SevenNet-0 (machine-learned potential) predicts that Mg6Zn2Se5STe2 in Fmm2, no. 42 has a bulk modulus of 45 GPa. MACE-MPA-0 (machine-learned potential) predicts that Sc2Zr6SO in Fm-3m, no. 225 has a bulk modulus of 107 GPa. DFT (r2SCAN) gives Cd2AgInS4 in Cm, no. 8 a bulk modulus of 57 GPa. PET-OMat-S (machine-learned potential) gives Ta2V2CN3 in P3m1, no. 156 a bulk modulus of 207 GPa. PET-OMat-S (machine-learned potential) predicts that Ti8Ru5Ir in P1, no. 1 has a bulk modulus of 190 GPa. EAM (force field) predicts that Ta5TiFe2 in P-4m2 has a bulk modulus of 160 GPa. DFT-PBEsol gives AgSnSiP3 in P1 a bulk modulus of 78 GPa. PET-OMAD-S (machine-learned potential) gives Mg4NbRh5 in P4/mmm, no. 123 a bulk modulus of 126 GPa. DFT-PBEsol predicts that Ti3GaC in P4/mbm, no. 127 has a bulk modulus of 166 GPa. SevenNet-0 (machine-learned potential) predicts that Sr2Ga2TaNbO10 in P-1, no. 2 has a bulk modulus of 103 GPa. PET-OMat-S (machine-learned potential) gives Cd4Zn4Se7Te in P3m1, no. 156 a bulk modulus of 46 GPa. DFT-PBEsol gives NiCuAl2 in R3m, no. 160 a bulk modulus of 125 GPa.